At the DFT (PBEsol) level, CaPb2Zr3O9 in Amm2 shows a computed band gap of 3.07 eV.